Within PET-OMat-S (machine-learned potential), a (0001) slab of trigonal CuAu$_2$ (space group P$\bar{3}$m1) (film 19.9 angstroms in thickness) is found to have a surface energy of 0.62 J/m^2. The (100) surface of Pb4Se3Te (space group C2/m) (14.3 Å film) was studied in PET-OMat-S (machine-learned potential) (remark: doubtful: the cells may differ in a second way, such as a distortion that only some of them made, so their differences needn't come from the stated change), where its surface energy equals 0.36 J/m^2. Within EAM (force field), a (100) slab of monoclinic Ni$_6$Fe (space group C2/m) (film 12.4 angstroms in thickness) is found to have a surface energy of 1.94 J/m^2. The (100) surface of Hf4N3 (space group I4/mmm) (9.0 Å film) was studied in PET-MAD-S 1.6 (machine-learned potential), where its surface energy equals 1.79 J/m^2. Within PBE, the (11-20) surface of LiCl (space group P63mc) (11.8 Å film) is found to have a surface energy of 0.20 J/m^2. A (11$\bar{2}$0) slab of trigonal ZnCuMgO$_3$ (space group P3m1) (film 4.8 angstroms in thickness) was studied in PBEsol, where its surface energy equals 1.08 J/m^2. Within PBEsol, a (11$\bar{2}$0) slab of rhombohedral ZrHgS$_3$ (space group R$\bar{3}$c) (film 13.2 angstroms in thickness) is found to have a surface energy of 0.48 J/m^2. A (101) slab of L10 ZnPd (film 17.7 angstroms in thickness) was studied in LDA (remark: doubtful: it includes the strain energy of another functional's geometry), where its surface energy equals 1.60 J/m^2. Within PBEsol, a (010) slab of monoclinic YLiO$_2$ (space group P2$_1$/c) (film 15.2 angstroms in thickness) is found to have a surface energy of 1.39 J/m^2. A (001) slab of rock-salt ZrN (film 9.2 angstroms in thickness) was studied in optB88-vdW (remark: doubtful: it includes the strain energy of another functional's geometry), where its surface energy equals 1.76 J/m^2. Within PBE, a (100) slab of monoclinic WGeSi (space group C2/m) (film 8.3 angstroms in thickness) (remark: doubtful: it includes the strain energy of another functional's geometry) is found to have a surface energy of 1.89 J/m^2. The (110) surface of ZnTe (space group F-43m) (4.4 Å film) was studied in MACE-MPA-0 (machine-learned potential), where its surface energy equals 0.17 J/m^2. Experimentally, it has a surface energy of 0.56 J/m² ((110) face, fracture energy, fracture experiments). Within PBE, the (101) surface of Co2B (space group I4/mcm) (8.1 Å film) is found to have a surface energy of 2.69 J/m^2. Within PBE, a (110) slab of orthorhombic TiGeSi (space group F222) (film 6.3 angstroms in thickness) (remark: doubtful: it includes the strain energy of another functional's geometry) is found to have a surface energy of 1.59 J/m^2. Within RPBE+D3, a (11$\bar{2}$0) slab of trigonal GaInNAs (space group P3m1) (film 7.4 angstroms in thickness) (remark: doubtful: it includes the strain energy of another functional's geometry) is found to have a surface energy of 0.11 J/m^2. Within WC, a (001) slab of orthorhombic AgCa (space group Cmcm) (film 11.7 angstroms in thickness) (remark: doubtful: it includes the strain energy of another functional's geometry) is found to have a surface energy of 0.80 J/m^2. Within PET-OMat-S (machine-learned potential), a (010) slab of monoclinic In$_2$Al$_2$BP$_5$ (space group Cm) (film 3.8 angstroms in thickness) is found to have a surface energy of 0.50 J/m^2. Within PW91, a (0001) slab of rhombohedral CrW$_4$ (space group R$\bar{3}$m) (film 9.0 angstroms in thickness) (remark: doubtful: it includes the strain energy of another functional's geometry) is found to have a surface energy of 3.63 J/m^2. Within PBE, a (11$\bar{2}$0) slab of rhombohedral ordered AlP$_{0.6}$As$_{0.4}$ (space group R3m) (film 5.9 angstroms in thickness) (remark: doubtful: it includes the strain energy of another functional's geometry) is found to have a surface energy of 0.88 J/m^2. Within PBEsol, a (111) slab of fluorite-type SrCl$_2$ (film 12.0 angstroms in thickness) is found to have a surface energy of 0.20 J/m^2. Within PBEsol, a (100) slab of orthorhombic Fe$_2$ThCSi (space group Cmcm) (film 3.9 angstroms in thickness) is found to have a surface energy of 2.34 J/m^2. Within rev-vdW-DF2, the (110) surface of Pb2TeS (space group P4/mmm) (9.4 Å film) (remark: doubtful: it includes the strain energy of another functional's geometry) is found to have a surface energy of 0.33 J/m^2. Within PBE+D3(BJ), a (111) slab of cuprite-type Ag$_2$O (film 8.2 angstroms in thickness) (remark: doubtful: it includes the strain energy of another functional's geometry) is found to have a surface energy of 0.73 J/m^2. Within PBE, a (110) slab of L10-ordered GaMn (film 9.6 angstroms in thickness) is found to have a surface energy of 1.41 J/m^2. Within r2SCAN+SOC, a (110) slab of tetragonal ordered Rb$_{0.5}$K$_{0.5}$Cl (space group P4/mmm) (film 16.4 angstroms in thickness) (remark: doubtful: it includes the strain energy of another functional's geometry) is found to have a surface energy of 0.13 J/m^2. Within MACE-MPA-0 (machine-learned potential), a (100) slab of orthorhombic PtPdSi$_2$ (space group Pmn2$_1$) (film 7.2 angstroms in thickness) is found to have a surface energy of 1.43 J/m^2. The (11-20) surface of NbMoN2 (space group P-6m2) (7.3 Å film) was studied in SevenNet-l3i5 (machine-learned potential), where its surface energy equals 1.29 J/m^2. Within PBEsol, a (100) slab of orthorhombic NbVSe$_4$ (space group Cmmm) (film 17.3 angstroms in thickness) is found to have a surface energy of 0.42 J/m^2. The (101) surface of Zr2Rh (space group I4/mcm) (8.4 Å film) was studied in r2SCAN+SOC (remark: doubtful: it includes the strain energy of another functional's geometry), where its surface energy equals 1.83 J/m^2. Within PBE, the (010) surface of In3GaN4 (space group Cm) (8.7 Å film) is found to have a surface energy of 1.23 J/m^2. A (100) slab of tetragonal Al$_4$La (space group I4/mmm) (film 6.5 angstroms in thickness) was studied in WC (remark: doubtful: it includes the strain energy of another functional's geometry), where its surface energy equals 1.10 J/m^2. Within PET-OMat-S (machine-learned potential), a (100) slab of tetragonal ZrO$_2$ (space group P4$_2$/nmc) (film 5.3 angstroms in thickness) is found to have a surface energy of 1.60 J/m^2. Experiment gives ZrO2 (tetragonal, P42/nmc) a mean surface energy of 0.9 J/m² (nanostructure, surface enthalpy, nanocrystalline samples, area from XRD crystallite size, oxide melt solution calorimetry).